{"compound": "trigonal Ga2Mn2Si", "space_group": "P-3m1, No. 164", "system": "-3% biaxial strain parallel to (0001), zero out-of-plane strain", "method": "PET-OMat-S (machine-learned potential)", "strain energy per atom [meV atom⁻¹]": 22.17, "average in-plane stress (tensile positive) [GPa]": -8.457}
{"compound": "rhombohedral Hg2Mg3S4Se", "space_group": "R3m, No. 160", "system": "[11-20], [0001] shear strain component = +3%", "method": "PET-OMAD-S (machine-learned potential)", "strain energy per atom [meV atom⁻¹]": 0.854, "shear stress τ [GPa]": 0.386}
{"compound": "rhombohedral GeMgO3", "space_group": "R3, No. 146", "system": "-1.2% (0001) biaxial strain", "method": "rigid-ion Morse (force field)", "strain energy per atom [meV atom⁻¹]": 3.980, "average in-plane stress (tensile positive) [GPa]": -5.571}
{"compound": "monoclinic HfInN4Ti2", "space_group": "P2/m, No. 10", "system": "[001], [010] shear strain component = +4.5%", "method": "CHGNet 0.3.0 (machine-learned potential)", "strain energy per atom [meV atom⁻¹]": 2.388, "shear stress τ [GPa]": 1.612}
{"compound": "tetragonal Cd2HgMgS4", "space_group": "I-42m, No. 121", "system": "ε_[100] = +1.6%, uniaxial", "method": "MACE-MPA-0 (machine-learned potential)", "strain energy per atom [meV atom⁻¹]": 0.451, "uniaxial stress σ (positive in tension) [GPa]": 0.365}
{"compound": "SrBi2O4", "space_group": "C2/m", "system": "-3% biaxial strain in the (100) plane", "method": "rev-vdW-DF2", "strain energy per atom [meV atom⁻¹]": 8.623, "average in-plane stress (tensile positive) [GPa]": -2.294}
{"compound": "Sc4AuAg2Cd", "space_group": "R-3m", "system": "+3% uniaxial strain along [0001]", "method": "PET-OMat-S (machine-learned potential)", "strain energy per atom [meV atom⁻¹]": 6.193, "uniaxial stress σ (positive in tension) [GPa]": 3.101}
{"compound": "LiAgAlInS4", "space_group": "I-4", "system": "+1.5% shear strain between [001] and [100]", "method": "DFT (PBEsol)", "strain energy per atom [meV atom⁻¹]": 0.397, "shear stress τ [GPa]": 0.394}
{"compound": "monoclinic Hf2Se7TeZr2", "space_group": "Pm, No. 6", "system": "ε_[100] = -0.75%, uniaxial", "method": "rev-vdW-DF2", "strain energy per atom [meV atom⁻¹]": 0.445, "uniaxial stress σ (positive in tension) [GPa]": -0.717}
{"compound": "monoclinic CaCs2Mn2Te4", "space_group": "C2/m, No. 12", "system": "+1.6% (010) biaxial strain", "method": "PET-OMat-S (machine-learned potential)", "strain energy per atom [meV atom⁻¹]": 2.125, "average in-plane stress (tensile positive) [GPa]": 0.537}
{"compound": "cubic GeMn3", "space_group": "Pm-3m, No. 221", "system": "[001], [110] shear strain component = +1.5%", "method": "mBEEF", "remark": "doubtful", "strain energy per atom [meV atom⁻¹]": 0.511, "shear stress τ [GPa]": 1.240}
{"compound": "monoclinic Se3Zr", "space_group": "P2_1/m, No. 11", "system": "ε = +1.6% along [001], all other strain components zero", "method": "GFN1-xTB (tight binding)", "remark": "doubtful: it relaxed to a cell whose proportions differ from the given one's by over 8%", "strain energy per atom [meV atom⁻¹]": 0.998, "uniaxial stress σ (positive in tension) [GPa]": 0.882}
{"compound": "trigonal RhSn4", "space_group": "P3_121, No. 152", "system": "-1% (11-20) biaxial strain", "method": "MACE-MPA-0 (machine-learned potential)", "strain energy per atom [meV atom⁻¹]": 1.816, "average in-plane stress (tensile positive) [GPa]": -1.249}
{"compound": "tetragonal Ga2SnTe", "space_group": "I-42d, No. 122", "system": "ε_[100] = -1.5%, uniaxial", "method": "r2SCAN meta-GGA", "strain energy per atom [meV atom⁻¹]": 1.050, "uniaxial stress σ (positive in tension) [GPa]": -0.693}
{"compound": "downeyite (O2Se)", "system": "ε_[100] = -1.2%, uniaxial", "method": "PET-OMat-S+D3(BJ) (machine-learned potential)", "strain energy per atom [meV atom⁻¹]": 0.044, "uniaxial stress σ (positive in tension) [GPa]": -0.089}
{"compound": "hexagonal Au2Lu", "space_group": "P6/mmm, No. 191", "system": "ε_[0001] = +2.4%, uniaxial", "method": "WC", "remark": "doubtful", "strain energy per atom [meV atom⁻¹]": 3.955}
{"compound": "orthorhombic AlCu2Rh2Ti3", "space_group": "Pmm2, No. 25", "system": "+2.4% biaxial strain parallel to (001), zero out-of-plane strain", "method": "DFT (PBEsol)", "remark": "doubtful: two programs disagree under PBEsol", "strain energy per atom [meV atom⁻¹]": 11.98}
{"compound": "orthorhombic Co2IrNb", "space_group": "Amm2, No. 38", "system": "ε_[010] = +1%, uniaxial", "method": "SevenNet-0 (machine-learned potential)", "strain energy per atom [meV atom⁻¹]": 0.640, "uniaxial stress σ (positive in tension) [GPa]": 1.554}
{"compound": "monoclinic Al2NbO8Ta", "space_group": "Cm, No. 8", "system": "-2% (100) biaxial strain", "method": "DFT (PBEsol)", "strain energy per atom [meV atom⁻¹]": 10.64, "average in-plane stress (tensile positive) [GPa]": -7.065}
{"compound": "triclinic C11H17NO3", "space_group": "P1, No. 1", "system": "ε_[001] = +0.75%, uniaxial", "method": "rVV10", "strain energy per atom [meV atom⁻¹]": -0.034, "uniaxial stress σ (positive in tension) [GPa]": 0.158}
{"compound": "Sn3S2Te4", "space_group": "P3m1", "system": "+3% uniaxial strain along [11-20]", "method": "r2SCAN+D3(BJ)", "remark": "doubtful", "strain energy per atom [meV atom⁻¹]": 4.560}
{"compound": "tetragonal AlFe7", "space_group": "I4/mmm, No. 139", "system": "+2.4% (001) biaxial strain", "method": "MEAM (force field)", "strain energy per atom [meV atom⁻¹]": 9.110, "average in-plane stress (tensile positive) [GPa]": 5.105}
{"compound": "hexagonal GeMn2", "space_group": "P6_3/mmc, No. 194", "system": "+2.25% biaxial strain parallel to (0001), zero out-of-plane strain", "method": "DFT (PBEsol)", "strain energy per atom [meV atom⁻¹]": 15.53, "average in-plane stress (tensile positive) [GPa]": 8.939}
{"compound": "inverse Heusler CoFe2Ge", "system": "+1% (110) biaxial strain", "method": "MACE-MPA-0 (machine-learned potential)", "strain energy per atom [meV atom⁻¹]": 2.645, "average in-plane stress (tensile positive) [GPa]": 3.500}
{"compound": "tetragonal PtRhW6", "space_group": "P4/mmm, No. 123", "system": "ε_[001] = +2%, uniaxial", "method": "PET-OMat-S (machine-learned potential)", "strain energy per atom [meV atom⁻¹]": 2.127, "uniaxial stress σ (positive in tension) [GPa]": 2.294}
{"compound": "BaFeS2O8", "space_group": "P-3m1", "system": "+1.5% uniaxial strain along [0001], other dimensions held", "method": "PET-OMat-S (machine-learned potential)", "strain energy per atom [meV atom⁻¹]": 0.732, "uniaxial stress σ (positive in tension) [GPa]": 1.043}
{"compound": "tetragonal Co4Fe5Ni", "space_group": "P4/m, No. 83", "system": "[100], [001] shear strain component = +3%", "method": "MACE-MPA-0 (machine-learned potential)", "strain energy per atom [meV atom⁻¹]": 4.611, "shear stress τ [GPa]": 4.217}
{"compound": "NiAs-type PtSn", "space_group": "P6_3/mmc, No. 194", "system": "+1.5% (11-20) biaxial strain", "method": "PET-OMat-S (machine-learned potential)", "strain energy per atom [meV atom⁻¹]": 4.644, "average in-plane stress (tensile positive) [GPa]": 2.275}
{"compound": "monoclinic Ca3O6Ta", "space_group": "C2/m, No. 12", "system": "+4.5% biaxial strain parallel to (100), zero out-of-plane strain", "method": "MACE-MPA-0 (machine-learned potential)", "strain energy per atom [meV atom⁻¹]": 41.33, "average in-plane stress (tensile positive) [GPa]": 9.244}
{"compound": "monoclinic Bi2Ge2Te5", "space_group": "Cm, No. 8", "system": "-0.8% (100) biaxial strain", "method": "DFT (PBEsol)", "strain energy per atom [meV atom⁻¹]": 1.393, "average in-plane stress (tensile positive) [GPa]": -0.842}
{"compound": "trigonal Hg3SSe5Zn3", "space_group": "P3m1, No. 156", "system": "+3.6% (0001) biaxial strain", "method": "GAM", "strain energy per atom [meV atom⁻¹]": 15.54, "average in-plane stress (tensile positive) [GPa]": 2.432}
{"compound": "monoclinic InNbO4", "space_group": "P2/c, No. 13", "system": "-1% (001) biaxial strain", "method": "PET-MAD-S 1.6 (machine-learned potential)", "strain energy per atom [meV atom⁻¹]": 2.072, "average in-plane stress (tensile positive) [GPa]": -2.788}